| formula | space group | system | theory | remark | result |
|---|---|---|---|---|---|
| ZrMg3 | Pm-3m | - | DFT-PBE | without LO-TO splitting | maximum zone-center phonon frequency (no LO-TO splitting) 262 cm⁻¹ |
| InGaAlP3 | P3m1 | - | GFN1-xTB (tight binding) | - | average volume per atom 23.1 Å³/atom |
| CdZn2O3 | Cm | under biaxial strain of +3.6% in the (001) plane | DFT-PBEsol | - | distance from oxygen to the furthest atom in its first coordination sphere 2.200 Å; εzz (z normal to the (001) plane) -3.367 % |
| FeCoPdCu | Pmmm | - | EAM (force field) | doubtful: it relaxed to a cell whose proportions differ from the given one's by over 8% | average volume per atom 12.5 Å³/atom |